DFT results

Crystal & Space group & System & Method & Remark & Result \\
\hline
clean Ru(0001) & - & Ru atom (in C8H10O2Ru; bonded to 6 C, and to 2 Ru of the surface) of the adsorbed product of the step Ru(dmbd)(CO)3 → Ru(dmbd)(CO)2* + CO* (dmbd = 2,3-dimethylbutadiene), θ = 0.99 nm⁻² & r2SCAN+rVV10 & the product may have lower forms & min. Ru-C bond distance 2.00 Å; length of the longest ruthenium–carbon bond 2.30 Å; shortest bond length Ru-Ru (to the surface) 2.55 Å; longest bond length Ru-Ru (to the surface) 2.61 Å; perpendicular height above the outermost heavy atom of the adsorbate-free substrate 2.1 Å \\
elementary step SiH2Br2* + * → SiH2Br* + Br* on Mo(110) & - & - & harmonic transition-state theory on optB88-vdW//rev-vdW-DF2 & the same calculation in rev-vdW-DF2 missed its lab check on barriers; it probably has a faster way to split; further bonds break past the saddle & log10(k_f/s⁻¹) at 200 °C 12.2; log10(k_f/s⁻¹) at 300 °C 12.3; log10(k_f/s⁻¹) at 400 °C 12.4; log10 of the backward rate constant in site⁻¹ s⁻¹ at 300 °C and unit coverages 2.8; common logarithm of the reaction probability per molecule striking the surface from the gas at 300 °C 0.0 \\
uncovered amorphous HfO2 surface & - & etch step CCl4(g) → CCl3 (near the surface, with no covalent bond to it) + Cl (on 1 Hf), where the CCl3 is held as a cation (CCl4 breaking its C-Cl bond), simulation cell with a 1.19 nm² cross-section parallel to the surface & RPBE//r2SCAN+rVV10 & not checked against measurements; one patch of a glass that a learned potential made & intrinsic activation energy (relative to the adsorbed reactant) 0.38 eV; E_TS − E_separated reactants 0.67 eV; E_b,rev 0.05 eV; overall barrier (largest rise from any state to a later one) 0.67 eV \\
amorphous InGaZnO4 of low density (4.75 g/cm³) & - & O atom (neighbours Ga at 1.84 Å (which has 4 O), Zn at 1.89 Å (3 O), In at 2.09 Å (4 O); 2.82 Å from the defect) at an O vacancy (charge +2; the missing O was bonded to 1 In, 1 Ga and 1 Zn; nearest metals In at 2.3 Å, Zn at 2.4 Å, Ga at 2.7 Å, Zn at 2.9 Å and Zn at 3.5 Å), 1 eV broadening, energy scale calibrated to ZnO's measured peak & r2SCAN with a full core hole & such values missed their lab check; a learned potential made the glass; includes a lasting rearrangement of the glass & oxygen K-edge photoabsorption onset (defined by σ reaching 0.25 Mb) 532.13 eV; intensity-weighted mean energy of the O K-edge absorption (528–548 eV) 538.61 eV; X-ray absorption peak energy E_p (O K edge, 1st of 3 peaks) 533.4 eV; O K-edge absorption peak energy (2nd of 3 peaks) 535.7 eV; O K-edge XAS peak energy E_peak (3rd of 3) 537.6 eV \\
rutile SnO2 & P4_2/mnm & substitutional N impurity at the O site (N_O), charge 0, spin 1/2, about C2v symmetry, nucleus: N with 3 Sn at 2.10 to 2.11 Å, part of the defect and with the most spin & r2SCAN on HSE06 geometries & - & ¹⁴N quadrupole coupling constant e²qQ/h 4.26 MHz; ∫(ρ↑ − ρ↓) dV over the atom's Voronoi cell 0.922 electrons \\
α-cristobalite SiO2(101) slab bearing 4.9 NH2 per square nanometer of surface & - & band of the wag of NH2 bonded to Hf and Si (the lower in wavenumber of 2 such; one mode per cell) at the reacting site after the step N-H* + HfCl4 → N-HfCl3* + HCl, cell covering 1.6 square nanometres & PBEsol & not checked against measurements; one of several forms of this termination; the product may have lower forms & IR intensity per cell from the dynamic dipole normal to the surface 2.9 km/mol \\
step with initial state cyclo[C(CHC)CHCHCHCH]* and final state CHCHCHCHCCHC* on Ni (111) & - & - & rev-vdW-DF2 & - & C–C separation in the transition state of the bond undergoing scission 2.02 Å; modulus of the imaginary harmonic frequency of the transition structure on a rigid slab 371 cm⁻¹; Q_ads^TS (Bader, net) -0.97 e; zero-point energy correction to the forward activation energy -0.08 eV \\
Rh(CH2CHCH2)(CH2CHCH)(ads) on Rh(211) & - & - & RPBE//rev-vdW-DF2 & the same calculation in rev-vdW-DF2 missed its lab check & formation energy referenced to solid Rh and gas-phase CH4 and H2 6.30 eV \\
2×1-reconstructed Si(100) with both atoms of each dimer terminated by one H apiece & - & reaction Si-H* + HfCp2Me2 → Si-Hf(C5H5)2Me* + CH4 (HfCp2Me2 = bis(cyclopentadienyl)dimethylhafnium), cell footprint 1.18 nm², gas pressure set to 10 Pa & transition-state theory on ωB97M-V//r2SCAN+rVV10 & not checked against measurements & k_B T² d ln k_des/dT for the gaseous product at 250 °C 0.10 eV; log10 k_des (k_des in s⁻¹) for the gaseous product at 250 °C 11.6 \\
an intermediate of the gas-phase ligand exchange Rh(C2H4)2(acac) + AlH3 → RhH(C2H4)2 + AlH2(acac) & - & singlet, with both the old and the new bonds; acac: acetylacetonate & r2SCAN-D4//ωB97X-D3(BJ) & not checked against measurements & enthalpy relative to the separated reactants at 298 K -154.7 kJ mol⁻¹ \\
vapor-phase MoBr2(CO)2 splitting into neutral MoBr2(CO) and CO fragments & - & - & ωB97M-V//ωB97X-D3(BJ) & not checked against measurements & 0 K bond dissociation energy 1.55 eV \\
aqueous conversion of [Cu(H2PO2)(H2O)5]⁺ (octahedral, doublet, ligand bound by 1 O) to [Cu(H2PO2)(H2O)3]⁺ (square planar, doublet, ligand bound by 1 O) & - & balanced by liquid water; ligand, in any protonation state: hypophosphite & PBE0-D3(BJ)/SMD//B3LYP-D4 with no outer waters & not checked against measurements & ΔG⦵ at 25 °C 10.1 kJ mol⁻¹ \\
the aqueous cleavage of the Si-N bond of Si(NH2)3-NHSiH3 (a cluster model of silicon nitride) by two HF & - & 3 further explicit waters, etchant at 1 mol/L, its parts already together, associative path & r2SCAN-D4/SMD//B3LYP-D4 & this method missed its lab check; in ωB97M-V/SMD it lies below a neighboring minimum, so is no barrier from that side & fourth transition-state free energy with respect to infinitely separated reactants (hydrogen transfer, 25 °C) -77.4 kJ mol⁻¹ \\
the reaction Ir(cod)(Cp)* → Ir(cyclo[CCHCHCHCH])(cod)* + H* on Ir(211) & - & cod: 1,5-cyclooctadiene & rev-vdW-DF2 & this method missed its lab check & intrinsic activation energy of the surface step, from the adsorbed reactant 0.69 eV; transition-state energy relative to the gas-phase reactant -1.49 eV \\
metal stack of fcc Rh(111), 4 atomic planes of hexagonal close-packed Ru(0001), and fcc Rh(111) & - & listed from the bottom up, strained by up to 0.4%, close-packed rows parallel, the two leads twinned & r2SCAN & an idealized interface & net Bader charge per unit area of the lower Rh -1.3 e/nm²; Q_Bader/A of the Ru 2.5 e/nm²; Q_Bader/A of the upper Rh -1.2 e/nm² \\
gaseous AlF(OH)2⁺ & - & doublet, cation of: fluorodihydroxoaluminium & ωB97X-D3(BJ) & - & Hirshfeld charge of the aluminum atom 1.03 e; Hirshfeld charge of the fluorine atom -0.23 e; partial charge per OH ligand by Hirshfeld partitioning 0.10 e; Hirshfeld spin population ρ_spin(Al) 0.01; Hirshfeld spin population ρ_spin(F) 0.00; spin population of each hydroxido ligand (Hirshfeld) 0.50 \\
the aqueous cleavage of the Si-N bond of Si(OH)3-NH2 (a cluster model of silicon nitride) by NH2O⁻ & - & 3 further explicit waters, etchant at 1 mol/L, associative path & PBE0-D3(BJ)/SMD//B3LYP-D4 & this method missed its lab check & Gibbs free energy of the reactant complex relative to the separated reactants at 25 °C -23.0 kJ mol⁻¹; ΔG‡(TS1) vs. separated reactants (Si–O formation, 25 °C) 18.9 kJ mol⁻¹; ΔG for forming the first intermediate, an adduct, from the separate reactants at 25 °C 11.6 kJ mol⁻¹; Gibbs energy ΔG of transition state 2 (transfer of hydrogen) relative to the infinitely separated reactants at 25 °C 20.4 kJ mol⁻¹; G(INT2, adduct) − G(separated reactants) at 25 °C 4.3 kJ mol⁻¹; ΔG(separated reactants → H-transfer TS3) at 25 °C 4.8 kJ mol⁻¹ \\
4H-SiC(0001) slab whose top-layer Si atoms are each capped with a single H & - & etch step (*C)3SiH + H2O(g) → (*C)2SiH(OH) + *CH (H2O breaking the Si-C back bond), computational cell spanning 0.98 nm² in the surface plane & HSE06-D3(BJ)//r2SCAN+rVV10 & on the hexagonally stacked one of this polytype's two terraces & theoretical gap between the highest occupied and lowest unoccupied levels of the thin slab before reaction, including surface states 3.44 eV; highest occupied level of the slab relative to the vacuum level before reaction -6.51 eV; lowest unoccupied level of the slab relative to the vacuum level before reaction -3.07 eV; theoretical thin-slab band gap including surface states at the transition state 3.37 eV; theoretical thin-slab band gap including surface states with the products adsorbed 3.39 eV \\
amorphous Al2O3 between Mo(110) electrodes with 6.2 more O per nm² & - & O atom (bonded to 4 Al at 1.79 to 2.13 Å; 3.4 Å into the amorphous Al2O3 from the electrode's outer plane) in a stack & PBEsol ΔSCF on r2SCAN geometries & atoms' shifts narrowly missed their lab check; one small model of the interface; the stack has a lower, rebuilt form; the oxide's binding energies are probably too high & O 1s core-electron binding energy (CEBE) from the Fermi level, with one-line calibration to experiment 532.26 eV \\
reaction Cu(hfac)2* → Cu(hfac)* + hfac* on Al-terminated θ-CuAl2(001) precovered with 15.9 Al per nm² & - & 1.83 nm² cell, hfac: hexafluoroacetylacetonate & rev-vdW-DF2 & this method missed its lab check on clean surfaces' barriers; it binds differently on the clean surface & transition-state destabilization relative to the clean surface, both energies referenced to the gas (positive = less stable) 1.24 eV \\
amorphous In-Ga-O with In:Ga = 1:1 & - & In atom (bonded to 5 O; 2.60 Å from the defect) at interstitial H (charge -1; as a hydroxyl; nearest metals Ga at 2.6 Å, In at 2.6 Å, In at 2.6 Å, In at 2.7 Å and In at 3.2 Å) & HSE06 on r2SCAN geometries & such values missed their lab check, which had only other elements; a learned potential made the glass; it may ionize in a larger cell; metals trap two of the electrons, and in HSE06 such forms are almost never as stable as charge +1 & ¹¹⁵In quadrupolar coupling constant C_Q -237 MHz \\
dissociative electron attachment to gas-phase ScCl3(C2H4) yielding Cl⁻ and ScCl2(C2H4) & - & - & ωB97M-V//ωB97X-D3(BJ) & not checked against measurements & thermochemical reaction threshold ΔE(0 K) 0.93 eV \\
gallium nitride (GaN) & - & Al-H pair (Al_Ga–H_i), charge -1, Cs symmetry, local vibrational mode: the highest of 6 & RPBE at r2SCAN's lattice & - & harm. freq. 1515 cm⁻¹ \\
the reaction Si(CH3)(OH)* → SiCH3* + OH* on W(110) & - & - & r2SCAN+rVV10//rev-vdW-DF2 & the same calculation in rev-vdW-DF2 missed its lab check & intrinsic activation energy of the surface step, from the adsorbed reactant 0.19 eV \\